Calculated properties

Task: estimate the r2SCAN result for orthorhombic Cs2TeSe4 (Cmcm).
Answer: volume 36.6 Å³ per atom

Task: estimate the HSE06 result for rhombohedral Cs3CuC4 (R-3m).
Answer: calculated least direct gap 3.90 eV

Q: What does r2SCAN+rVV10 give for hexagonal HfCl3 (P-62m)?
A: The volume is 25.8 Å³ per atom.

Task: estimate the r2SCAN result for tetragonal Ca2BeCrN4 (I-4).
Answer: density 3.43 g/cm³, energy above competing phases 164 meV/atom and cohesive energy 4.78 eV/atom